First-principles data

Al(C2H5)F2* → AlF2* + C2H5* on Al-terminated Al3Ti(110); r2SCAN+rVV10//rev-vdW-DF2 (remark: the same calculation in rev-vdW-DF2 missed its lab check; the top lies below the separated reactants or products); activation barrier from the adsorbed reactant 0.52 eV; energy of the transition state relative to the gas-phase reactant -1.66 eV
clean Cu(111), HfCl4 adsorbed on a full inhibitor layer of methanesulfonic acid (bound by MeSO3H → CH3SO3* + ½ H2; 5.4 per nm²), less one molecule per cell,, supercell area of 1.48 nm²; transition-state theory on optB88-vdW//r2SCAN+rVV10 (remark: not checked against measurements; the inhibitors move aside, over an unknown barrier; the reference layer relaxed to a lower form; with estimated vibrations); Arrhenius activation energy of molecular desorption (250 °C) 2.06 eV; log10 of the rate constant of molecular desorption in s⁻¹ (150 °C) -7.7; log10 of the rate constant of molecular desorption in s⁻¹ (250 °C) -3.0; log10 of the rate constant of molecular desorption in s⁻¹ (350 °C) 0.1
amorphous In-Ga-O with In:Ga = 1:1, Ga atom (bonded to 4 O at 1.83 to 1.91 Å), melt-quench model no. 2, without defects; HSE06 on r2SCAN geometries (remark: such values missed their lab check; a learned potential made the glass); quadrupole coupling C_Q of ⁷¹Ga -20.7 MHz
HF2⁻ attack on cluster-modeled low-k organosilicate (Si(CH3)(OH)2-OSiH3) in water with Si-O bond rupture, 3 added explicit waters, c(etchant) = 1 mol/L, along the associative path; LC-ωPBE-D3(BJ)/SMD//B3LYP-D4 (remark: this method missed its lab check); Gibbs energy barrier at 25 °C (largest rise from the reactants or any minimum reached first) 65.1 kJ/mol; log10 of the Eyring rate per bond in s⁻¹ (25 °C, 1 mol/L of etchant) 1.4
elementary step MoO(HCl)NCl3* → MoONCl3* + HCl* on the Mo/N termination of β-Mo2N(001); harmonic transition-state theory on rev-vdW-DF2 (remark: this method missed its lab check on barriers; only an estimate, as no saddle converged); log10 of the forward rate constant in s⁻¹ (200 °C) 10.4; log10 of the forward rate constant in s⁻¹ (300 °C) 10.8; log10 of the forward rate constant in s⁻¹ (400 °C) 11.1
amorphous InGaZnO4 (a-InGaZnO4), In atom (bonded to 6 O; 3.47 Å from the defect) at an O vacancy holding one H (charge +1; as H on metal; the missing O was bonded to 2 Ga and 1 Zn; nearest metals Ga at 1.8 Å, Zn at 2.0 Å, Ga at 2.8 Å, In at 2.9 Å and In at 3.4 Å); LAK on r2SCAN geometries (remark: such values missed their lab check, which had only other elements; a learned potential made the glass; includes a lasting rearrangement of the glass; the sign means little, as η is near 1); quadrupole coupling C_Q of ¹¹⁵In -140 MHz
moly disilicide (space group I4/mmm, tetragonal), manganese at the molybdenum position (Mn_Mo); DFT (r2SCAN) (remark: it's magnetic in only some functionals); relaxation volume (225-site supercell) -4.7 Å³; distance from the defect atom to the nearest Si atom 2.56 Å; Bader charge of the Mn defect atom 0.21 e; local magnetic moment of the Mn defect atom along the cell's 1.28 μB
(100)-cut slab of B1-MgO (Fm-3m) with 8 cationic layers and vacuum on both sides, 2×2 slab, +1 O (as peroxide) per surface per 35 Å² cell; r2SCAN+rVV10 (remark: not checked against measurements; rough); energy of a triplet state above the singlet 3.9 eV
amorphous Al2O3 on amorphous InGaZnO4, O atom (bonded to 4 Al at 1.85 to 1.98 Å; 4.0 Å from the defect's centre; 1.1 Å into the amorphous Al2O3 from the interface) at an O vacancy (charge +2; 5.1 Å into the amorphous Al2O3 from the interface) in a stack; r2SCAN ΔSCF on HSE06 geometries (remark: atoms' shifts narrowly missed their lab check; one small model of the interface; includes a wider rearrangement of the stack; not converged with the cell's size); core-level O 1s binding-energy shift (relative to the same atom without the defect) 1.56 eV
OH-terminated α-cristobalite SiO2(101) (single silanols, 4.9 nm⁻²), ordered monolayer of the silanetriol C11H24O3Si (O-H* + R-Si(OH)3 → O-Si(OH)2R* + H2O, R = undec-10-enyl), molecules packed at 4.9 per nm², 2 to a cell; BEEF-vdW on rev-vdW-DF2 geometries (remark: this kind of calculation missed its lab check; such changes were mostly too negative; the silanes aren't cross-linked); change in work function on coating (the step in the vacuum level, with no band bending) 0.25 eV
rutile TiO2 with 2 Ti replaced by Y and 1 oxygen vacancy in a supercell of 8 formula units, lowest-energy configuration found, (101) film epitaxially strained to RuO2, space group P1, ideal rutile axes, single domain at 0 K and constant strain; DFT-PBEsol (remark: the same calculation in r2SCAN+rVV10 missed its lab check; the rutile cell is partly reconstructed; the cell is polar, so this may be a frozen ferroelectric's response; undoped rutile TiO2 comes out much too soft); lowest principal static permittivity 20.9; middle principal static permittivity 35.1; highest principal static permittivity 67.0
clean TiN (100) facet, inhibitor layer of 1,2,4-triazole (bound by triazole → C2H2N3* + ½ H2), supercell area of 1.78 nm²; RPBE//r2SCAN+rVV10 (remark: r2SCAN+rVV10 missed its lab check on layers' densities and losses); reaction energy per added molecule (from 3.9 to 4.5 per nm²) -0.57 eV; reaction energy per added molecule (from 4.5 to 5 per nm²) 0.48 eV; reaction energy per added molecule (from 5 to 5.6 per nm²) 0.78 eV; reaction energy per added molecule (from 5.6 to 6.2 per nm²) 3.10 eV
the reaction Sc(acac)3(g) + 6 Al(C2H5)3(g) → Al3Sc(s) + 3 Al(C2H5)2(acac)(g) + 12 C2H4(g) + 6 H2(g), acac: acetylacetonate; rev-vdW-DF2 (remark: this method missed its lab check, putting depositions too far uphill); electronic reaction energy 8.53 eV; reaction free energy with each gas at 1 bar (200 °C) -1.38 eV; reaction free energy with each gas at 1 bar (300 °C) -3.10 eV; reaction free energy with each gas at 1 bar (400 °C) -4.81 eV
reaction Ir(s) + O2(g) → IrO2(s); r2SCAN+rVV10//rev-vdW-DF2 (remark: not checked against measurements); electronic reaction energy -2.98 eV; reaction free energy with each gas at 1 bar (200 °C) -1.98 eV; reaction free energy with each gas at 1 bar (300 °C) -1.78 eV; reaction free energy with each gas at 1 bar (400 °C) -1.58 eV
outward migration of hydrogen at Al(111), 2.0 H atoms/nm², from the lowest-energy site at a depth of 2.15–4.3 Å to the lowest-energy site within 2.15 Å below the surface; BEEF-vdW on rescaled rev-vdW-DF2 geometries; overall barrier (without zero-point energy) 0.33 eV
the aqueous reaction H2O + Sn(OH)3(NHSn(OH)3) → Sn(OH)3(NH2) + Sn(OH)4, undissociated molecules at 1 mol/L in pure water, no explicit solvent; ωB97M-V/C-PCM//B3LYP-D4 (remark: checked against only a few measurements); Gibbs energy of reaction at 25 °C -18.8 kJ/mol
gaseous SbF2, name: antimony difluoride; CCSD(T)//ωB97X-D3(BJ) (remark: not checked against measurements); vertical ionization energy 8.69 eV; adiabatic ionization energy 8.59 eV; vertical electron affinity 1.24 eV; adiabatic electron affinity 1.40 eV; anion vertical detachment energy 1.52 eV
amorphous Al2O3 with 7.2 OH per nm², reaction O-H* + PH3 → O-PH2* + H2, 1.11 nm² cell, gas at 10 Pa; transition-state theory on r2SCAN+rVV10 (remark: this method missed its lab check on sticking probabilities; includes a surface proton's move; one patch of a glass that a learned potential made; other bonds change too; the slab has a lower form); Arrhenius activation energy of the reaction from the adsorbed state (250 °C) 2.24 eV; log10 of the prefactor of the reaction from the adsorbed state in s⁻¹ (250 °C) 10.9; log10 of the rate constant of the reaction from the adsorbed state in s⁻¹ (250 °C) -10.7
gas-phase dissociation ZnMe(OiPr) → Zn(OiPr) + CH3; ωB97M-V//ωB97X-D3(BJ) (remark: not checked against measurements); bond dissociation energy at 0 K 3.25 eV
OH/NH-covered β-Si3N4(0001), with 6.0 OH nm⁻² and 6.0 NH nm⁻², reaction O-H* + Ru(cymene)(chd) → O-Ru(cymene)(chd·H)* (Ru(cymene)(chd) = (1,3-cyclohexadiene)(p-cymene)ruthenium), in-plane cell area 1.50 nm², pressure of the gas 10 Pa; transition-state theory on r2SCAN+rVV10 (remark: this method missed its lab check on sticking probabilities; a lower path may exist; the slab has a lower form); Arrhenius activation energy of the reaction from the adsorbed state (250 °C) 1.53 eV; log10 of the prefactor of the reaction from the adsorbed state in s⁻¹ (250 °C) 13.1; log10 of the rate constant of the reaction from the adsorbed state in s⁻¹ (250 °C) -1.6; log10 of the reverse rate constant in s⁻¹ (250 °C) 4.8; log10 of the forward rate per site in s⁻¹, ignoring the reverse reaction (250 °C) -8.8
a-InGaZnO (In:Ga:Zn = 3:1:2), In atom (bonded to 5 O at 2.10 to 2.20 Å), melt-quench model no. 4, without defects; DFT (r2SCAN) (remark: such values missed their lab check, which had only other elements; a learned potential made the glass; the sign means little, as η is near 1); quadrupole coupling C_Q of ¹¹⁵In -148 MHz; field-gradient asymmetry η 0.96
amorphous In-Zn-O with In:Zn = 1:2, Zn atom (bonded to 3 O at 1.90 to 1.92 Å), melt-quench model no. 2, without defects; LAK on r2SCAN geometries (remark: such values missed their lab check; a learned potential made the glass); quadrupole coupling C_Q of ⁶⁷Zn 54.1 MHz
Si(111), with one H on each top Si atom, etch step (*Si)SiI3 → *SiI + SiI2(g) (SiI2 leaving), 1.15 nm² cell; r2SCAN+rVV10 (remark: its k-points omit Γ, so the gap may be too wide); highest occupied level of the slab (before the step, relative to vacuum) -5.29 eV; lowest unoccupied level of the slab (before the step, relative to vacuum) -3.86 eV; highest occupied level of the slab (after the step, with any gaseous product gone, relative to vacuum) -5.22 eV
gas-phase dissociative ionization e⁻ + AlCl2(OSiMe3) → AlCl2⁺ + OSiMe3 + 2 e⁻; ωB97M-V//ωB97X-D3(BJ) (remark: not checked against measurements); thermochemical threshold energy at 0 K 13.48 eV
Al/Co-terminated CoAl(110) with adsorbed AlClF; r2SCAN+rVV10//rev-vdW-DF2 (remark: the same calculation in rev-vdW-DF2 missed its lab check; the slab's lower magnetic state isn't used); formation energy (against Al(s), HCl(g), HF(g) and H2(g)) -4.30 eV
a-InGaZnO (In:Ga:Zn = 2:1:1), O atom (bonded to 2 In and 2 Zn; 2.68 Å from the defect) at an O vacancy (charge 0; the missing O was bonded to 2 In, 1 Ga and 1 Zn; nearest metals Zn at 1.4 Å, In at 2.3 Å, In at 2.4 Å, Ga at 2.4 Å and Zn at 3.5 Å); DFT (r2SCAN) (remark: not checked against measurements; a learned potential made the glass; it may ionize in a larger cell; with the core hole its sign may differ); initial-state O 1s binding-energy shift (relative to its element's mean in the defect-free film) 0.19 eV; initial-state O 1s binding-energy shift (relative to the same atom without the defect) 0.46 eV
zinc blende Al0.67Sc0.33N with Ga on 25% of the cation sites, stress-free, one quasi-random Al20Sc16Ga12N48 cell; DFT-PBEsol (remark: not checked against measurements); energy relative to the wurtzite phase 79.8 meV per formula unit
isolated neutral Ge–Pd diatomic system, head-on impact, CM-frame energies, lowest electronic state obtained; scalar-relativistic MP2 (remark: not checked against measurements); distance of closest approach (at 1 eV) 1.703 Å; distance of closest approach (at 3 eV) 1.645 Å; distance of closest approach (at 10 eV) 1.514 Å; distance of closest approach (at 30 eV) 1.335 Å; distance of closest approach (at 100 eV) 1.100 Å; distance of closest approach (at 300 eV) 0.868 Å
amorphous Si2N2O, reaction Si-O + NH3 → Si-NH2 + H-O of one molecule with one Si-O bond, at one 1.64 Å bond picked as typical, with the attacked Si bonded to 1 O and 3 N, and the leaving O to 2 Si at an angle of 114° to the bond; r2SCAN+rVV10 (remark: a learned potential made the glass; other bonds change too; the attacked bond doesn't fully break); zero-point correction to the reaction energy (from the free gas and the empty glass) 0.14 eV
reaction CH3C(CH2)C(C)CH2* + O* → CH2C(C)C(CH2)CH2* + OH* on the Ru(10-15) surface; RPBE//rev-vdW-DF2 (remark: not checked against measurements); reaction energy (each species adsorbed separately) 0.42 eV
hydroxylated monoclinic HfO2(-111) surface (2.3 terminal OH/nm², 2.3 bridging OH/nm²), C atom (in C9H21HfO3; bonded to H, O and 2 C; one of 3 alike) of the adsorbed product of the step O-H* + Hf(OiPr)4 → O-Hf(OiPr)3* + iPrOH, coverage 0.76 × 10¹⁴ cm⁻²; r2SCAN ΔSCF on r2SCAN+rVV10 geometries (remark: its lab check passed, but had no case like this; the product may have lower forms); core-level C 1s binding energy (from the vacuum level of the adsorbate-free surface, calibrated to one measured line) 291.83 eV
tetragonal (P42/nmc) Hf0.5Zr0.5O2 with In on 12.5% of the cation sites and Nb on 12.5% of the cation sites, stress-free, one quasi-random Hf12Zr12In4Nb4O64 cell; r2SCAN+rVV10; effective coordination number of Nb 5.0; mean bond length of Nb 1.961 Å; effective coordination number of O 3.0; mean bond length of O 2.111 Å